Calculated properties

tetragonal Mn3Pt (space group P-4m2, tetragonal), under uniaxial strain of -1.6% in the [100] direction
functional: DFT (r2SCAN)
magnetic moment: 0.00 Bohr magnetons per atom

triclinic Ti2VTe4 (space group P-1, triclinic), (001) in-plane biaxial strain of +2.4%
functional: DFT (r2SCAN)
magnetic moment: 0.29 Bohr magnetons per atom

beta-oxygen
functional: PBEsol+SOC
magnetic moment: 1.00 Bohr magnetons per atom

CdNiO2 (space group Pmmm)
functional: TASK
magnetic moment: 0.00 Bohr magnetons per atom

trigonal Ca2MnI6 (space group P-31m, trigonal), at 2 GPa
functional: rMGGAC
magnetic moment: 0.56 Bohr magnetons per atom

trigonal HfZrVS6 (space group P312, trigonal)
functional: PBEsol+SOC
magnetic moment: 0.11 Bohr magnetons per atom

trigonal Ti2TaV3C4 (space group P-3m1, trigonal), at 8 GPa
functional: hybrid DFT (HSE06)
magnetic moment: 0.24 Bohr magnetons per atom

Li2CrI4 (space group C2/m)
functional: hybrid DFT (HSE06)
magnetic moment: 0.00 Bohr magnetons per atom

rhombohedral NaNdO2 (space group R-3m, rhombohedral), at 6 GPa
functional: DFT (r2SCAN)
magnetic moment: 0.75 Bohr magnetons per atom

tetragonal NbCo4Ti5 (space group P4/mmm, tetragonal), at 9 GPa
functional: DFT (r2SCAN)
magnetic moment: 0.33 Bohr magnetons per atom

CaMn2NbO6 (space group P1)
functional: DFT (r2SCAN)
magnetic moment: 0.10 Bohr magnetons per atom

tetragonal CuFeBi (space group P4/nmm, tetragonal), under uniaxial strain of +1.6% in the [001] direction
functional: vdW-DF-C09
magnetic moment: 0.81 Bohr magnetons per atom

orthorhombic PdFe5B2 (space group Immm, orthorhombic), spin-polarized, FM
functional: TASK
magnetic moment: 1.52 Bohr magnetons per atom

Co4PtPd2Ni3 (space group P4mm)
functional: DFT (PBEsol)
magnetic moment: 1.00 Bohr magnetons per atom

monoclinic HfV2SnS8 (space group P2/m, monoclinic)
functional: rVV10
magnetic moment: 0.15 Bohr magnetons per atom

tetragonal Fe3Ir (space group P4/mmm, tetragonal), (001) in-plane biaxial strain of +1.2%
functional: WC
magnetic moment: 2.15 Bohr magnetons per atom

cubic Cr2AuSe4 (space group Fd-3m, cubic), noncollinear tetrahedral spin configuration
functional: DFT (PBEsol)
magnetic moment: 0.00 Bohr magnetons per atom

tetragonal CeInOSe2 (space group P4/nmm, tetragonal)
functional: DFT (PBEsol)
magnetic moment: 0.09 Bohr magnetons per atom

monoclinic Sr2UCu2S5 (space group C2/m, monoclinic)
functional: optPBE-vdW
magnetic moment: 0.20 Bohr magnetons per atom

vanadium dioxide(R), under uniaxial strain of -1.5% in the [110] direction
functional: DFT (PBEsol)
magnetic moment: 0.33 Bohr magnetons per atom

cubic Fe4Mn8In3Ga (space group Pm-3m, cubic)
functional: DFT (r2SCAN)
magnetic moment: 2.35 Bohr magnetons per atom

tetragonal K2FeF5 (space group P4/mmm, tetragonal)
functional: hybrid DFT (HSE06)
magnetic moment: 0.00 Bohr magnetons per atom

CoPtAgAl3 (space group I4/mmm)
functional: DFT (PBEsol)
magnetic moment: 0.13 Bohr magnetons per atom

tetragonal Co5Ni2 (space group I4/mmm, tetragonal), at 2 GPa
functional: DFT (r2SCAN)
magnetic moment: 1.47 Bohr magnetons per atom

tetragonal Ti3Co5Al2 (space group P4/mmm, tetragonal), +2.4% biaxial strain parallel to (001), zero out-of-plane strain
functional: DFT (PBEsol)
remark: doubtful
magnetic moment: 0.24 Bohr magnetons per atom

monoclinic C14H24N2NiO15P4 (space group C2/c, monoclinic), at 4 GPa
functional: hybrid DFT (HSE06)
magnetic moment: 0.03 Bohr magnetons per atom

MgV2P2O10 (space group C2/m)
functional: hybrid DFT (HSE06)
magnetic moment: 0.13 Bohr magnetons per atom

trigonal Na2MnF6 (space group P-31m, trigonal)
functional: vdW-DF-C09
magnetic moment: 0.33 Bohr magnetons per atom

tetragonal MnSnNi6 (space group P4/mmm, tetragonal)
functional: DFT (r2SCAN)
magnetic moment: 0.73 Bohr magnetons per atom

cubic MnIr2Ge (space group Fm-3m, cubic)
functional: vdW-DF2
magnetic moment: 1.23 Bohr magnetons per atom

orthorhombic Pt3NiZn (space group Cmcm, orthorhombic), spin-polarized, FM
functional: optPBE-vdW
magnetic moment: 0.19 Bohr magnetons per atom

tetragonal triiron boride (Fe3B) (space group I-42m, tetragonal), (001) in-plane biaxial strain of +3%
functional: HISS
magnetic moment: 2.02 Bohr magnetons per atom